Calculations on a freestanding (001)-oriented monoclinic Hf0.5Zr0.5O2 (P21/c) thin film with a thickness of 6 cation layers (Hf and Zr in alternate planes, 2×1 cell, bare, doped with 1 Be for Hf and 1 O vacancy per 53 Å² cell, dopants in the middle layers) with LDA on r2SCAN+rVV10 geometries (remark: not checked against measurements) yield a solution energy per beryllium atom from wurtzite BeO, releasing monoclinic HfO2 of 2.456 eV per Be. With LDA on r2SCAN+rVV10 geometries, we obtain for the 6-cation-layer unsupported (101) slab of anatase TiO2 (space group I41/amd) (2 × 1 lateral supercell, no passivation, Be_Ti ×1 and V_O ×1 per 39 Å² cell, dopants in the mid-slab layers) (remark: not checked against measurements) a solution energy (taking up wurtzite BeO and giving off rutile TiO2) of 2.368 eV per Be and an absolute difference in vacuum-level step between the doped and undoped films of 0.17 eV. With one-shot HSE06 on r2SCAN+rVV10 orbitals and geometries, we obtain for a freestanding (001)-oriented monoclinic HfO2 (P21/c) thin film with a thickness of 6 cation layers (unpassivated slab, 2×1 in-plane supercell, 1 Be in place of Hf and 1 missing O per 53 Å², dopants in the second cation plane) (remark: not checked against measurements) a solution energy per beryllium atom from wurtzite BeO, releasing monoclinic HfO2 of 1.709 eV per Be. Calculations on a free-standing (101) slab of tetragonal (P42/nmc) ZrO2 with 6 cation layers (indexing cell 3.6 × 3.6 × 5.2 Å, adsorbates: none, defects per 45 Å² cell: 1 Be_Zr and 1 V_O, dopant location: middle layers) with PBEsol on r2SCAN+rVV10 geometries (remark: not checked against measurements; the doped film is only metastable) yield a solution energy per beryllium atom from wurtzite BeO, releasing monoclinic ZrO2 of 2.403 eV per Be and an absolute difference in vacuum-level step between the doped and undoped films of 0.27 eV.